Calculated properties

Within r2SCAN+rVV10, Fr3TeSe (P-6) is found to have a mean Bader basin volume V_Bader of Fr of 47.5 Å3, a mean Bader basin volume V_Bader of Te of 63.7 Å3 and a mean Bader basin volume V_Bader of Se of 39.5 Å3.